Calculated properties

## α-quartz SiO<sub>2</sub> in P3<sub>2</sub>21, #154, substitutional aluminum impurity at the silicon site (Al<sub>Si</sub>), charge 0, spin 1/2, about C1 symmetry, nucleus: O with 2 Si at 1.60 to 1.62 Å, 2.57 Å from the atom with the most spin
r2SCAN on HSE06 geometries results
remark: HSE06, which gave the structure, may spread the hole too far
nuclear quadrupole coupling constant of ¹⁷O: -4.87 MHz
net spin within the atom's Voronoi cell: 0.077 electrons

## monoclinic HfO<sub>2</sub> in P2<sub>1</sub>/c, #14, carbon–nitrogen defect pair (C<sub>O</sub>–N<sub>O</sub>), charge 0, spin 1/2, on the O site with 4 Hf at a mean 2.20 Å and the O site with 3 Hf at a mean 2.08 Å, about C1 symmetry, nucleus: O with 3 Hf at 2.02 to 2.14 Å, 2.92 Å from the atom with the most spin
PBEsol on HSE06 geometries results
remark: this charge is never the stable one; the sign means little, as η is near 1
nuclear quadrupole coupling constant of ¹⁷O: -0.43 MHz